Calculated properties

A (100)-oriented surface of KCuHfSe<sub>3</sub> (Pnma) was studied in r2SCAN, where its valence band maximum below the vacuum level equals 2.4 eV.

Within r2SCAN, a (10-10)-oriented surface of Lu<sub>2</sub>O<sub>2</sub>S (P6<sub>3</sub>/mmc) is found to have a valence band maximum below the vacuum level of 5.9 eV.

A (510)-oriented surface of CdBe<sub>4</sub>Te<sub>5</sub> (Cmc2<sub>1</sub>) was studied in r2SCAN+rVV10, where its valence band maximum below the vacuum level equals 5.5 eV.

Within r2SCAN, a (001)-oriented surface of MgCd<sub>4</sub>O<sub>5</sub> (I4/m) is found to have a valence band maximum below the vacuum level of 4.9 eV.

Within r2SCAN, the (310) surface of Bi2W2O9 (Pbcn) is found to have a valence band maximum below the vacuum level of 7.3 eV.

Within r2SCAN, a (110)-oriented surface of Bi<sub>2</sub>Ti<sub>4</sub>O<sub>11</sub> (C2/m) is found to have a valence band maximum below the vacuum level of 6.4 eV.

A (210)-oriented surface of KSrPO<sub>4</sub> (Pnma) was studied in r2SCAN, where its valence band maximum below the vacuum level equals 6.0 eV.

A (20-3)-oriented surface of LuAlO<sub>3</sub> (P2<sub>1</sub>/m) was studied in r2SCAN, where its valence band maximum below the vacuum level equals 5.2 eV.

A (3-1-21)-oriented surface of YAl<sub>3</sub>Te<sub>6</sub> (P-31c) was studied in r2SCAN+rVV10, where its valence band maximum below the vacuum level equals 5.8 eV.

A (100)-oriented surface of Gd<sub>3</sub>NTe<sub>3</sub> (Pnma) was studied in r2SCAN, where its valence band maximum below the vacuum level equals 5.0 eV.

Within r2SCAN, the (110) surface of Bi2Mo3O12 (Pba2) is found to have a valence band maximum below the vacuum level of 7.7 eV.

A (001)-oriented surface of Bi<sub>2</sub>ZnO<sub>4</sub> (P4/ncc) was studied in r2SCAN, where its valence band maximum below the vacuum level equals 5.0 eV.

Within r2SCAN, a (100)-oriented surface of La<sub>3</sub>BiO<sub>3</sub> (C2/m) is found to have a valence band maximum below the vacuum level of 2.1 eV.

Within r2SCAN, a (100)-oriented surface of Ca<sub>4</sub>Ru<sub>6</sub>O<sub>19</sub> (I23) is found to have a valence band maximum below the vacuum level of 5.6 eV.

A (10-14)-oriented surface of SrPbTe<sub>2</sub> (R-3m) was studied in r2SCAN+rVV10, where its valence band maximum below the vacuum level equals 4.7 eV.

A (110)-oriented surface of chalcopyrite ZnGeAs<sub>2</sub> (I-42d) was studied in r2SCAN, where its valence band maximum below the vacuum level equals 5.2 eV.